First-principles data

With Boltzmann equation in r2SCAN, we obtain for the barium indium nitride Ba3InN (C2/m) (remark: without scattering by electrons or spins; metallic, and in good metals electrons carry most of the heat; the lattice part leaves out scattering by electrons, so may be too high) a κph anisotropy (most conductive over least conductive direction) at T = 300 K in r2SCAN of 3.67, a lattice thermal conductivity along the least conductive direction at 300 K (r2SCAN) of 0.59 W m-1 K-1 and an average κL at 300 K (BTE, r2SCAN) of 1.14 W m-1 K-1. With Boltzmann equation in r2SCAN, we obtain for the neodymium gadolinium aluminum oxide Nd3GdAl4O12 (Pm) (remark: without scattering by spins) a κph anisotropy (most conductive over least conductive direction) at T = 300 K in r2SCAN of 1.3, a lattice thermal conductivity along the least conductive direction at 300 K (r2SCAN) of 5.69 W m-1 K-1 and an average κL at 300 K (BTE, r2SCAN) of 6.76 W m-1 K-1. Calculations on Mg3SnO (Pm-3m) with Boltzmann equation in r2SCAN (remark: without scattering by electrons) yield a κph anisotropy (most conductive over least conductive direction) at T = 300 K in r2SCAN of 1, a lattice thermal conductivity along the least conductive direction at 300 K (r2SCAN) of 4.69 W m-1 K-1 and an average κL at 300 K (BTE, r2SCAN) of 4.69 W m-1 K-1. With Boltzmann equation in r2SCAN, we obtain for the gadolinium bismuth oxide GdBiO3 (R-3) (remark: without scattering by spins) a κph anisotropy (most conductive over least conductive direction) at T = 300 K in r2SCAN of 1.19, a lattice thermal conductivity along the least conductive direction at 300 K (r2SCAN) of 2.85 W m-1 K-1 and an average κL at 300 K (BTE, r2SCAN) of 3.20 W m-1 K-1. Calculations on Mg2AlCr3S8 (R-3m) with Boltzmann equation in r2SCAN (remark: without scattering by spins) yield a κph anisotropy (most conductive over least conductive direction) at T = 300 K in r2SCAN of 1.11, a lattice thermal conductivity along the least conductive direction at 300 K (r2SCAN) of 16.89 W m-1 K-1 and an average κL at 300 K (BTE, r2SCAN) of 18.08 W m-1 K-1. Calculations on NiVO4 (C2/m) with Boltzmann equation in r2SCAN (remark: without scattering by electrons or spins) yield a κph anisotropy (most conductive over least conductive direction) at T = 300 K in r2SCAN of 1.85, a lattice thermal conductivity along the least conductive direction at 300 K (r2SCAN) of 5.79 W m-1 K-1 and an average κL at 300 K (BTE, r2SCAN) of 8.83 W m-1 K-1.